Task: estimate the RPBE on r2SCAN+rVV10 geometries result for a short-circuited Au(001)/KNbO3(001)/Au(001) capacitor with a tetragonal P4mm film (17 cation planes thick, ending in NbO2, fcc Au strained to fit the film, abrupt single-domain model) (remark: not checked against measurements; sensitive to the k-mesh; carriers spilled into the film in r2SCAN+rVV10, so barriers and fields reflect a pinned band edge, not the interface).
Answer: E⊥ in the film (normal to the film plane, negative if opposing P) -0.1 MV/cm

Q: What does PBEsol on r2SCAN+rVV10 geometries give for a shorted thin-film capacitor of wurtzite-structured Al0.67Sc0.33N(0001) with Ru-terminated RuAl(001) as top and bottom electrodes (single-domain ordered alloy film of 8 cation planes, less abundant cation in zigzag chains, atomically sharp contacts to CsCl-type RuAl strained to the film) (remark: not checked against measurements; the electrode is strained by up to 5.5%)?
A: The E⊥ in the film (normal to the film plane, negative if opposing P) is -3.3 MV/cm.